Simulation summary

1. ordered Cd0.625Hg0.375S (P3m1, No. 156): TPSS calculated electronic band gap 0.50 eV